Computed values

compound	symmetry	functional	elastic constant C44 [GPa]	Poisson's ratio (Hill average)
WNbGe2	P-6m2	PET-OMAD-S (machine-learned potential)	161.1	0.318